Simulation summary

When Ca2CoNiO2 (I-42m) is calculated with HISS, the computed Eg is 0.00 eV.
When Ru6Al5P (Immm) is calculated with r2SCAN+D3(BJ)-ATM, the computed Eg is 0.00 eV.
When a (100)-cut slab of MgBiS2Br (≈13-Å-thick layer with the outermost Bi substituted by Sb, indices in the ordered crystal's lattice basis) is calculated with HSE06, the computed Eg is 1.98 eV.
We ran HSE06 on the K2LiGaAs2 (110) surface (Cmce) (thickness t = 14.4 Å) and found that its computed Eg is 1.53 eV.